First-principles data

DFT-r2SCAN gives orthorhombic In9 Mg2 Sr3 in Immm a magnetic moment of 0.0 μB per atom.